Formula, System, Method, Remark, O 1s XPS peak position on a binding-energy scale zeroed at the adsorbate-free surface's vacuum level and calibrated with one measured line [eV], ΔBE(O 1s) vs. the substrate peak [eV], "O 1s CLS in the initial-state approximation, relative to the substrate peak [eV]", Relaxation contribution to the O 1s chemical shift with respect to the substrate peak [eV]
OH-terminated amorphous HfO2 (6.7 OH nm⁻²), "surface O atom (bonded to Hf, and to Si of the adsorbate; accepting an H bond from O; 0.1 Å above the adsorbate-free surface's top heavy atom) beside reacted Si(nPr)Cl3 (split into C3H7Cl2Si (on O) and Cl (on Hf)), coverage 0.84 per nm²", r2SCAN ΔSCF on r2SCAN+rVV10 geometries, "its lab check passed, but had no case like this; one small patch, and a learned potential made the glass; other products may be lower", 535.79, 1.44, 0.65, 0.79